Calculated properties

r2SCAN+D3(BJ) run on half-Heusler MgCuBi finished: cell volume per atom = 20.9 Å³/atom